Relaxed structures from a DFT study of As on Se's site at the Zn core of the 30° Shockley partial in ZnSe (F-43m)

They can include metastable forms and reference structures, such as a clean host or a free molecule. Learned potentials proposed many of the starting structures, and made any amorphous part.

Carriers that the clean core traps (288 Se and 288 Zn atoms, charge -1), relaxed in r2SCAN:
576
Lattice="21.4935 -19.6491 0.9503 20.2659 19.6491 -1.1305 0 0 16.0278" pbc="T T T"
Se 11.009 9.371 -0.536
Zn 27.239 10.265 -0.522
Se 27.237 12.692 -0.484
Se 15.691 6.11 -0.378
Zn 24.956 6.978 -0.412
Se 17.989 9.384 -0.377
Se 24.938 9.417 -0.43
Zn 13.331 10.176 -0.438
Zn 20.302 10.21 -0.376
Se 13.358 12.651 -0.435
Se 20.315 12.663 -0.354
Zn 15.686 13.459 -0.363
Zn 22.631 13.502 -0.387
Zn 22.724 3.687 -0.268
Se 22.665 6.134 -0.349
Zn 18.001 6.925 -0.345
Se 22.666 15.949 -0.318
Zn 18.074 16.758 -0.271
Se 25.246 -0.424 -0.069
Zn 20.611 0.407 -0.084
Zn 27.495 0.461 -0.091
Zn 13.694 0.389 -0.032
Se 16.163 -3.692 0.147
Zn 18.449 -2.866 0.084
Zn 25.427 -2.883 0.122
Se 27.865 -6.953 0.249
Se 30.205 -3.634 0.234
Se 13.918 -6.967 0.33
Zn 30.188 -6.135 0.326
Zn 11.545 -2.863 0.288
Zn 9.29 -6.144 0.541
Se 9.272 -3.729 0.613
Zn 32.556 -2.92 0.573
Se 37.233 -3.724 0.66
Zn 4.724 -2.849 0.747
Se 39.69 -0.429 0.804
Se 4.805 -0.401 0.853
Se 32.77 -0.422 0.852
Zn 37.411 0.412 0.854
Zn 9.39 0.279 1.048
Zn 2.54 0.429 0.951
Se 37.581 2.862 1.057
Zn 5.123 3.675 1.192
Zn 33.081 3.796 1.201
Se 33.065 6.212 1.27
Zn 30.747 0.668 1.421
Se 9.817 2.76 1.365
Zn 7.519 6.894 1.399
Se 30.753 3.036 1.452
Se 12.166 6.041 1.536
Zn 28.411 7.035 1.458
Se 28.407 9.458 1.469
Zn 26.085 13.515 1.533
Zn 12.173 3.533 1.59
Se 26.131 6.162 1.588
Zn 14.479 6.88 1.613
Se 14.494 9.357 1.573
Se 21.467 9.396 1.626
Zn 16.812 10.18 1.623
Zn 23.773 10.232 1.581
Se 16.84 12.645 1.64
Se 23.774 12.673 1.608
Se 16.956 2.849 1.725
Se 23.899 2.858 1.745
Zn 19.251 3.668 1.746
Zn 26.162 3.726 1.662
Se 19.187 6.122 1.665
Zn 21.489 6.947 1.653
Zn 19.161 13.475 1.654
Se 19.211 15.932 1.724
Zn 21.538 16.777 1.699
Se 21.786 -0.42 1.935
Se 28.709 -0.411 1.938
Zn 17.147 0.399 1.916
Zn 24.065 0.413 1.917
Se 14.88 -0.427 1.973
Se 24.251 -16.766 2.105
Zn 19.639 -15.946 2.132
Se 19.628 -3.683 2.097
Se 26.638 -3.678 2.146
Zn 14.973 -2.869 2.139
Zn 21.928 -2.871 2.085
Se 19.701 -13.494 2.207
Se 26.66 -13.505 2.224
Zn 22.026 -12.673 2.188
Se 22.041 -10.216 2.21
Zn 17.414 -9.389 2.248
Zn 24.364 -9.41 2.227
Se 17.383 -6.948 2.229
Se 24.354 -6.947 2.191
Zn 26.676 -6.152 2.237
Zn 19.689 -6.132 2.179
Zn 28.963 -2.898 2.195
Zn 15.122 -12.642 2.292
Se 29.019 -10.266 2.317
Se 15.103 -10.21 2.328
Se 31.355 -6.961 2.35
Zn 12.749 -6.134 2.334
Se 12.703 -3.716 2.285
Zn 31.34 -9.45 2.402
Zn 10.459 -9.384 2.48
Se 10.445 -6.963 2.528
Zn 33.69 -6.187 2.514
Se 33.736 -3.707 2.579
Zn 8.133 -2.822 2.627
Se 5.828 -3.707 2.734
Zn 36.087 -2.907 2.667
Se 36.235 -0.438 2.844
Zn 40.857 0.417 2.817
Se 1.378 -0.413 2.945
Zn 6.015 0.369 2.864
Zn 33.988 0.458 2.877
Se 8.224 -0.464 2.977
Zn 36.475 3.715 3.073
Se 6.263 2.841 3.195
Se 34.151 2.888 3.183
Zn 31.909 7.028 3.291
Zn 8.664 3.503 3.382
Se 8.672 6.03 3.406
Se 29.588 6.239 3.448
Zn 29.555 3.829 3.471
Zn 10.989 6.871 3.517
Se 11.005 9.361 3.468
Zn 27.239 10.265 3.485
Se 27.236 12.691 3.522
Se 13.434 2.797 3.633
Se 15.689 6.102 3.626
Zn 24.956 6.978 3.596
Se 17.988 9.381 3.629
Se 24.938 9.417 3.578
Zn 13.327 10.172 3.567
Zn 20.301 10.209 3.631
Se 13.356 12.648 3.572
Zn 15.684 13.457 3.643
Zn 22.631 13.501 3.621
Se 27.334 2.89 3.67
Zn 15.727 3.637 3.702
Zn 22.725 3.687 3.74
Se 22.665 6.133 3.658
Zn 17.998 6.921 3.66
Se 20.315 12.662 3.653
Se 22.666 15.948 3.691
Zn 18.074 16.757 3.735
Se 20.439 2.854 3.763
Se 11.443 -0.51 3.859
Se 18.325 -0.418 3.938
Se 25.248 -0.425 3.938
Zn 20.606 0.406 3.923
Zn 27.495 0.462 3.916
Zn 13.651 0.325 3.98
Se 20.769 -16.777 4.127
Zn 23.105 -15.949 4.111
Se 23.118 -3.684 4.101
Zn 18.444 -2.865 4.09
Zn 25.428 -2.884 4.129
Se 23.172 -13.49 4.189
Zn 18.565 -12.665 4.219
Zn 25.506 -12.686 4.221
Se 18.567 -10.217 4.246
Se 25.528 -10.218 4.235
Zn 20.883 -9.401 4.215
Se 20.861 -6.948 4.186
Zn 16.211 -6.125 4.233
Zn 23.174 -6.142 4.187
Se 16.154 -3.686 4.151
Se 30.205 -3.632 4.242
Se 16.246 -13.491 4.283
Zn 13.941 -9.389 4.339
Zn 27.86 -9.426 4.302
Se 13.914 -6.96 4.332
Se 27.864 -6.946 4.255
Zn 30.188 -6.134 4.334
Zn 11.562 -2.843 4.327
Se 11.626 -10.198 4.467
Zn 9.286 -6.13 4.552
Se 9.271 -3.721 4.611
Zn 32.556 -2.918 4.58
Se 37.232 -3.725 4.666
Zn 4.724 -2.851 4.758
Se 39.689 -0.429 4.809
Se 4.805 -0.402 4.876
Se 32.77 -0.422 4.859
Zn 37.411 0.413 4.86
Zn 2.54 0.427 4.962
Se 37.582 2.862 5.064
Zn 5.111 3.68 5.184
Zn 33.081 3.795 5.207
Se 33.065 6.212 5.277
Zn 30.739 0.668 5.395
Se 9.898 2.766 5.438
Zn 7.513 6.907 5.375
Se 30.753 3.036 5.458
Se 12.185 6.085 5.542
Zn 28.411 7.034 5.466
Se 28.406 9.457 5.476
Zn 26.092 13.52 5.538
Zn 12.206 3.604 5.588
Se 26.131 6.162 5.595
Zn 14.501 6.899 5.618
Se 14.501 9.37 5.58
Se 21.468 9.398 5.633
Zn 16.819 10.187 5.629
Zn 23.774 10.236 5.588
Se 16.842 12.65 5.646
Se 23.779 12.678 5.615
Se 16.951 2.849 5.729
Zn 26.162 3.725 5.669
Se 19.185 6.122 5.672
Zn 21.488 6.948 5.659
Zn 19.163 13.477 5.661
Se 19.21 15.933 5.731
Zn 21.535 16.778 5.706
Zn 10.274 0.28 5.767
Se 23.899 2.858 5.752
Zn 19.247 3.668 5.752
Se 21.786 -0.42 5.94
Se 28.709 -0.411 5.944
Zn 17.148 0.401 5.929
Zn 24.066 0.413 5.923
Se 14.882 -0.43 5.99
Se 24.245 -16.767 6.112
Zn 19.64 -15.946 6.139
Se 19.627 -3.683 6.101
Zn 21.927 -2.871 6.091
Se 19.702 -13.494 6.215
Se 26.656 -13.502 6.225
Zn 22.027 -12.674 6.196
Se 22.042 -10.216 6.218
Zn 24.365 -9.411 6.235
Se 17.383 -6.948 6.233
Se 24.354 -6.947 6.2
Zn 26.676 -6.154 6.247
Zn 19.688 -6.132 6.185
Se 26.638 -3.679 6.154
Zn 14.982 -2.869 6.157
Zn 28.962 -2.898 6.202
Zn 15.121 -12.641 6.297
Se 29.018 -10.258 6.315
Se 15.102 -10.209 6.333
Zn 17.413 -9.389 6.254
Zn 12.752 -6.149 6.349
Se 12.715 -3.73 6.303
Zn 31.342 -9.452 6.407
Se 31.355 -6.963 6.356
Zn 10.458 -9.388 6.487
Se 10.445 -6.967 6.532
Zn 33.69 -6.187 6.52
Se 33.737 -3.707 6.586
Zn 8.164 -2.855 6.646
Se 5.843 -3.696 6.742
Zn 36.087 -2.907 6.673
Zn 40.852 0.418 6.824
Se 8.213 -0.436 6.904
Se 36.236 -0.438 6.851
Zn 5.981 0.444 6.872
Zn 33.989 0.459 6.884
Se 1.371 -0.413 6.953
Zn 36.474 3.716 7.08
Se 6.275 2.885 7.192
Se 34.15 2.888 7.19
Zn 31.908 7.027 7.299
Zn 8.673 3.621 7.369
Se 8.666 6.101 7.4
Zn 29.555 3.827 7.478
Se 29.588 6.237 7.456
Zn 11.001 6.882 7.532
Se 11.009 9.371 7.478
Zn 27.239 10.265 7.492
Se 27.237 12.692 7.53
Se 13.445 2.828 7.639
Se 15.691 6.11 7.636
Zn 24.956 6.978 7.602
Se 17.989 9.384 7.636
Se 24.938 9.417 7.584
Zn 13.331 10.176 7.576
Zn 20.302 10.21 7.638
Se 13.358 12.651 7.579
Zn 22.631 13.502 7.627
Se 27.334 2.89 7.678
Zn 15.747 3.648 7.716
Zn 22.724 3.687 7.746
Se 22.665 6.134 7.665
Zn 18.001 6.925 7.669
Se 20.315 12.663 7.659
Zn 15.686 13.459 7.651
Se 22.666 15.949 7.696
Zn 18.074 16.758 7.743
Se 20.438 2.855 7.769
Se 11.452 -0.464 7.938
Se 18.331 -0.419 7.945
Se 25.246 -0.424 7.945
Zn 20.611 0.407 7.93
Zn 27.495 0.462 7.923
Zn 13.694 0.389 7.982
Se 20.769 -16.777 8.135
Zn 23.106 -15.948 8.121
Se 23.117 -3.683 8.108
Zn 18.449 -2.866 8.098
Zn 25.428 -2.883 8.136
Se 23.174 -13.49 8.197
Zn 18.564 -12.665 8.226
Zn 25.511 -12.689 8.23
Se 25.53 -10.221 8.244
Zn 20.882 -9.4 8.221
Se 20.86 -6.947 8.193
Zn 16.214 -6.131 8.24
Zn 23.173 -6.142 8.194
Se 16.163 -3.692 8.161
Se 30.205 -3.634 8.248
Se 16.245 -13.491 8.289
Se 18.566 -10.217 8.253
Zn 13.942 -9.395 8.348
Zn 27.864 -9.437 8.313
Se 13.918 -6.967 8.344
Se 27.865 -6.953 8.263
Zn 30.188 -6.135 8.34
Zn 11.545 -2.863 8.302
Se 11.625 -10.198 8.475
Zn 9.29 -6.144 8.555
Se 9.272 -3.729 8.627
Zn 32.556 -2.919 8.587
Se 37.233 -3.725 8.674
Zn 4.724 -2.849 8.761
Se 39.69 -0.429 8.818
Se 4.805 -0.401 8.867
Se 32.77 -0.422 8.866
Zn 37.412 0.412 8.868
Zn 2.54 0.429 8.965
Zn 9.39 0.279 9.062
Se 37.581 2.862 9.071
Zn 5.123 3.675 9.206
Zn 33.081 3.796 9.215
Se 33.065 6.212 9.284
Zn 30.747 0.668 9.435
Se 9.817 2.76 9.379
Zn 7.519 6.894 9.413
Se 30.754 3.036 9.466
Zn 28.411 7.035 9.472
Se 28.407 9.458 9.483
Zn 26.085 13.515 9.547
Zn 12.173 3.533 9.604
Se 12.166 6.041 9.55
Se 26.131 6.162 9.602
Zn 14.479 6.88 9.627
Se 14.494 9.357 9.587
Se 21.467 9.396 9.64
Zn 16.813 10.18 9.637
Zn 23.773 10.232 9.595
Se 23.774 12.673 9.622
Se 16.956 2.849 9.739
Zn 26.162 3.726 9.676
Se 19.187 6.122 9.679
Zn 21.489 6.947 9.667
Se 16.84 12.645 9.654
Zn 19.161 13.475 9.668
Se 19.211 15.932 9.738
Zn 21.538 16.777 9.713
Se 23.899 2.858 9.759
Zn 19.251 3.668 9.76
Se 21.786 -0.42 9.949
Zn 17.147 0.399 9.93
Zn 24.066 0.413 9.931
Se 14.88 -0.427 9.987
Se 28.709 -0.412 9.952
Se 24.251 -16.766 10.119
Zn 19.639 -15.946 10.146
Se 19.628 -3.683 10.111
Zn 21.928 -2.871 10.098
Se 19.701 -13.494 10.221
Se 26.66 -13.505 10.237
Zn 22.026 -12.673 10.202
Se 22.041 -10.216 10.224
Zn 24.364 -9.41 10.241
Se 17.383 -6.948 10.243
Se 24.354 -6.946 10.205
Zn 19.689 -6.132 10.193
Se 26.638 -3.678 10.16
Zn 14.973 -2.869 10.153
Zn 28.963 -2.898 10.209
Zn 15.122 -12.642 10.306
Se 29.019 -10.266 10.331
Se 15.103 -10.21 10.342
Zn 17.414 -9.389 10.262
Zn 26.676 -6.153 10.251
Zn 12.749 -6.134 10.348
Se 12.703 -3.716 10.299
Zn 31.34 -9.45 10.416
Se 31.355 -6.961 10.364
Zn 10.459 -9.384 10.494
Se 10.445 -6.963 10.542
Zn 33.69 -6.187 10.528
Se 33.736 -3.706 10.593
Zn 8.133 -2.822 10.641
Se 5.828 -3.707 10.748
Zn 36.087 -2.907 10.681
Zn 40.857 0.417 10.831
Se 36.235 -0.438 10.858
Zn 6.015 0.369 10.878
Zn 33.988 0.458 10.891
Se 8.224 -0.464 10.991
Se 1.378 -0.413 10.959
Zn 36.475 3.715 11.087
Se 6.263 2.841 11.209
Se 34.151 2.888 11.197
Zn 31.909 7.028 11.305
Zn 8.664 3.503 11.396
Se 8.672 6.03 11.42
Zn 29.555 3.829 11.485
Se 29.588 6.239 11.462
Zn 10.989 6.871 11.531
Se 11.005 9.361 11.482
Zn 27.238 10.265 11.499
Se 27.236 12.691 11.536
Se 13.434 2.797 11.647
Se 15.689 6.102 11.64
Zn 24.956 6.978 11.61
Se 17.988 9.381 11.643
Se 24.938 9.417 11.591
Zn 13.327 10.172 11.581
Zn 20.301 10.209 11.645
Se 13.356 12.648 11.585
Zn 22.631 13.501 11.635
Se 27.334 2.89 11.684
Zn 15.727 3.637 11.716
Se 22.665 6.133 11.672
Zn 17.998 6.921 11.674
Se 20.315 12.662 11.667
Zn 15.684 13.457 11.657
Se 22.666 15.948 11.705
Zn 18.073 16.757 11.749
Se 20.439 2.854 11.777
Zn 22.725 3.687 11.754
Se 11.443 -0.51 11.872
Zn 20.606 0.406 11.937
Zn 27.495 0.462 11.93
Se 18.325 -0.418 11.952
Se 25.248 -0.425 11.952
Zn 13.651 0.325 11.994
Se 20.769 -16.777 12.141
Zn 23.105 -15.949 12.125
Se 23.118 -3.684 12.115
Zn 18.444 -2.865 12.104
Zn 25.428 -2.884 12.143
Se 23.172 -13.49 12.202
Zn 18.565 -12.665 12.233
Zn 25.506 -12.685 12.234
Se 25.528 -10.218 12.249
Zn 20.883 -9.401 12.228
Se 20.861 -6.948 12.2
Zn 16.211 -6.125 12.246
Zn 23.174 -6.142 12.201
Se 16.154 -3.686 12.164
Se 16.246 -13.491 12.297
Se 18.567 -10.217 12.26
Zn 27.86 -9.426 12.316
Se 13.914 -6.96 12.346
Se 27.864 -6.946 12.269
Zn 30.189 -6.134 12.348
Se 30.204 -3.633 12.256
Zn 11.562 -2.843 12.341
Zn 13.941 -9.389 12.353
Se 11.626 -10.198 12.481
Zn 9.286 -6.13 12.566
Se 9.271 -3.721 12.625
Zn 32.556 -2.918 12.594
Se 37.232 -3.726 12.68
Zn 4.724 -2.851 12.772
Se 39.689 -0.429 12.823
Se 4.805 -0.402 12.89
Se 32.77 -0.422 12.873
Zn 37.412 0.412 12.874
Zn 2.54 0.427 12.976
Se 37.582 2.862 13.079
Zn 5.111 3.68 13.198
Zn 33.081 3.795 13.222
Se 33.065 6.212 13.291
Zn 30.739 0.669 13.409
Zn 7.513 6.907 13.388
Se 9.898 2.766 13.452
Se 30.753 3.037 13.472
Zn 28.411 7.034 13.48
Se 28.406 9.457 13.49
Zn 12.206 3.604 13.602
Se 12.185 6.085 13.556
Se 26.131 6.162 13.609
Zn 14.501 6.899 13.631
Se 14.501 9.37 13.594
Se 21.468 9.398 13.647
Zn 16.819 10.187 13.643
Zn 23.774 10.236 13.601
Se 23.779 12.678 13.629
Zn 26.092 13.52 13.552
Se 16.951 2.849 13.743
Zn 26.162 3.725 13.683
Se 19.185 6.122 13.686
Zn 21.488 6.948 13.673
Se 16.842 12.65 13.66
Zn 19.163 13.477 13.675
Se 19.21 15.933 13.744
Zn 21.535 16.778 13.72
Zn 10.274 0.28 13.781
Se 23.899 2.858 13.766
Zn 19.247 3.668 13.766
Zn 17.148 0.401 13.943
Zn 24.065 0.412 13.938
Se 14.882 -0.43 14.004
Se 21.785 -0.42 13.954
Se 28.708 -0.411 13.958
Se 24.245 -16.767 14.126
Se 19.627 -3.683 14.115
Zn 21.927 -2.872 14.104
Zn 19.64 -15.946 14.153
Se 19.702 -13.494 14.229
Se 26.656 -13.502 14.239
Zn 22.027 -12.674 14.21
Se 22.042 -10.216 14.232
Zn 24.365 -9.411 14.249
Se 17.383 -6.948 14.247
Se 24.354 -6.947 14.214
Zn 19.688 -6.132 14.199
Se 26.638 -3.679 14.169
Zn 14.982 -2.869 14.171
Zn 28.962 -2.898 14.216
Zn 15.121 -12.641 14.311
Se 29.018 -10.258 14.329
Se 15.102 -10.209 14.347
Zn 17.413 -9.389 14.268
Zn 26.676 -6.154 14.261
Se 12.715 -3.73 14.317
Zn 31.342 -9.452 14.421
Se 31.355 -6.963 14.37
Zn 12.752 -6.149 14.363
Zn 10.458 -9.388 14.501
Se 10.445 -6.967 14.546
Zn 33.69 -6.188 14.534
Se 33.737 -3.706 14.6
Zn 8.164 -2.855 14.66
Zn 36.087 -2.907 14.687
Se 5.843 -3.696 14.756
Zn 40.852 0.418 14.838
Se 8.213 -0.436 14.918
Se 36.236 -0.438 14.865
Zn 5.981 0.444 14.886
Zn 33.989 0.459 14.898
Se 1.371 -0.413 14.967
Zn 36.474 3.716 15.094
Se 6.275 2.885 15.206
Se 34.15 2.888 15.204
Zn 31.908 7.027 15.313
Zn 8.673 3.621 15.383
Se 8.666 6.101 15.414
Zn 29.555 3.827 15.492
Se 29.589 6.237 15.47
Zn 11.001 6.882 15.545
Se 13.445 2.828 15.653
Se 27.334 2.89 15.692
Zn 15.747 3.648 15.73
Se 20.439 2.855 15.783
Se 11.452 -0.464 15.952
Se 18.331 -0.419 15.959
Se 20.769 -16.777 16.149
Zn 23.106 -15.948 16.135
Se 23.117 -3.683 16.122
Se 23.174 -13.49 16.211
Zn 18.564 -12.665 16.24
Zn 25.511 -12.689 16.244
Zn 20.882 -9.4 16.235
Se 20.86 -6.947 16.207
Zn 23.173 -6.142 16.208
Se 16.245 -13.49 16.303
Se 18.566 -10.217 16.267
Se 25.53 -10.221 16.258
Zn 27.864 -9.437 16.327
Zn 16.214 -6.131 16.254
Zn 13.942 -9.395 16.362
Se 11.625 -10.198 16.489
